Computed values

1. amorphous InGaZnO4, O atom (bonded to 1 Ga and 2 Zn; 2.58 Å from the defect) at interstitial H (charge -1; as H on metal; nearest metals Ga at 1.7 Å, Zn at 1.7 Å, Zn at 2.8 Å, Ga at 3.1 Å and Zn at 3.2 Å): HSE06 on r2SCAN geometries (remark: such values missed their lab check; a learned potential made the glass; usually not the lowest form at this charge) electric quadrupole coupling constant C_Q of the O-17 nucleus -4.65 MHz